Computed values

diamond cubic Si in Fd-3m, In on Si's site, charge 0, spin 1/2, about Cs symmetry, nucleus: Si with 4 Si at 2.33 to 2.36 Å, 2.33 Å from the atom with the most spin
functional: PBEsol on HSE06 geometries
remark: the cell is far too small for this state; the isotropic part lacks core polarization
isotropic ²⁹Si hyperfine coupling a: 1.42 MHz
axial ²⁹Si hyperfine coupling b (A∥ = a + 2b): -1.83 MHz

β-trisilicon tetranitride in P6₃/m, no. 176, defect pair of a substitutional magnesium impurity at the silicon site and a substitutional oxygen impurity at the nitrogen site (Mg_Si–O_N), charge 0, spin 1/2, on the N site with 3 Si at a mean 1.74 Å, about C1 symmetry, nucleus: Si with 4 N at 1.73 to 1.74 Å, 3.34 Å from the atom with the most spin
functional: DFT-HSE06
remark: the isotropic part lacks core polarization
isotropic ²⁹Si hyperfine coupling a: 3.98 MHz
axial ²⁹Si hyperfine coupling b (A∥ = a + 2b): -0.49 MHz

Si2N2O in Cmc21, Sn on Si's site, charge -1, spin 1/2, about C1 symmetry, nucleus: Si with 1 O at 1.64 Å and 3 N at 1.66 to 1.72 Å, 3.09 Å from the atom with the most spin
functional: r²SCAN on HSE06 geometries
remark: this charge is never the stable one; the isotropic part lacks core polarization
isotropic ²⁹Si hyperfine coupling a: 6.29 MHz
axial ²⁹Si hyperfine coupling b (A∥ = a + 2b): -0.90 MHz

4H-carborundum, titanium at an interstitial site (Tiᵢ), 4H polytype, charge +3, spin 1/2, about Cs symmetry, nucleus: Si with 4 C at 1.84 to 1.97 Å and 1 Ti at 2.54 Å, 2.54 Å from the atom with the most spin
functional: DD-PBE0 on HSE06 geometries
remark: the isotropic part lacks core polarization
isotropic ²⁹Si hyperfine coupling a: 3.87 MHz
axial ²⁹Si hyperfine coupling b (A∥ = a + 2b): 0.71 MHz

alpha-quartz SiO2 in P3221, F on O's site next to Mg on Si's site, charge 0, spin 1/2, about C1 symmetry, nucleus: Si with 4 O at 1.59 to 1.67 Å, 1.67 Å from the atom with the most spin
functional: DD-PBE0 on HSE06 geometries
remark: HSE06, which gave the structure, may spread the hole too far; the isotropic part lacks core polarization
isotropic ²⁹Si hyperfine coupling a: 35.1 MHz
axial ²⁹Si hyperfine coupling b (A∥ = a + 2b): -0.76 MHz